S at the Σ9 (221)[1-10] symmetric tilt grain boundary in fcc Cu (substituting for Cu, 1.3 solute atoms per nm²) was studied in PBEsol + Landauer transport (remark: the same calculation in r2SCAN missed its lab check on pure metals' clean boundaries), where its increase in resistance-area product over the clean boundary equals 0.135 fΩ m², its specific resistance equals 0.381 fΩ m², its mean electron reflectivity equals 30.3 % and its Landauer–Büttiker conductance per unit area equals 0.7951 ×10¹⁵ S/m².
Within r²SCAN + Landauer transport, interstitial O at the Σ3 (112)[1-10] symmetric tilt grain boundary in CsCl-type RuAl (1.15 solute atoms per nm²) (remark: this method missed its lab check on pure metals' clean boundaries) is found to have an increase in resistance-area product over the clean boundary of 0.118 fΩ m², a specific resistance of 0.773 fΩ m², a mean electron reflectivity of 51.3 % and a Landauer–Büttiker conductance per unit area of 0.6638 ×10¹⁵ S/m².